Simulation summary

With r²SCAN, we obtain for Sc<sub>8</sub>Ni<sub>2</sub>Rh [C2/m, No. 12] a mean imaginary part of the interband dielectric function from 800 to 2500 nm of 31.
Calculations on Hf<sub>4</sub>RuIr<sub>3</sub> [I4/mmm, No. 139] with r²SCAN yield a mean imaginary part of the interband dielectric function from 800 to 2500 nm of 49.
Calculations on LaRh<sub>6</sub>Si<sub>4</sub> [P-6m2, No. 187] with r²SCAN yield a mean imaginary part of the interband dielectric function from 800 to 2500 nm of 27.
With r²SCAN, we obtain for TaNiZn [P-62m] a mean imaginary part of the interband dielectric function from 800 to 2500 nm of 32.
Calculations on Hf<sub>6</sub>RuGa<sub>2</sub> [P-62m, No. 189] with r²SCAN yield a mean imaginary part of the interband dielectric function from 800 to 2500 nm of 36.
With r²SCAN, we obtain for ScMg4Pd15 [P4/mmm] a mean imaginary part of the interband dielectric function from 800 to 2500 nm of 29.
With r²SCAN, we obtain for Cu<sub>2</sub>HfAl [P6<sub>3</sub>/mmc, No. 194] a mean imaginary part of the interband dielectric function from 800 to 2500 nm of 19.
Calculations on V<sub>5</sub>CoIr<sub>4</sub> [P4/mmm, No. 123] with r²SCAN yield a mean imaginary part of the interband dielectric function from 800 to 2500 nm of 39.